First-principles data

r²SCAN+rVV10 predicts that KCuSc2S4(0001) in No. 160 has an E_surf of 0.53 J/m².

r²SCAN gives ThB4O8(310) in No. 15 an E_surf of 0.98 J/m².

r²SCAN+rVV10 gives Mg4As2O(103) in No. 139 an E_surf of 1.06 J/m².

PBEsol predicts that the (10-11) surface of AlB2-type MgB2 in P6/mmm has an E_surf of 1.99 J/m².

r²SCAN+rVV10 gives α-tin monosulfide(011) an E_surf of 0.41 J/m².

r²SCAN gives a (101) slab of TlHfO(AsO4) in No. 76 (remark: may be polar) an E_surf of 0.85 J/m².

r²SCAN gives TiGe3Si8N16(40-1) in No. 6 (remark: may be polar) an E_surf of 2.24 J/m².

r²SCAN+rVV10 gives PbSbTeSeI(301) in No. 62 an E_surf of 0.24 J/m².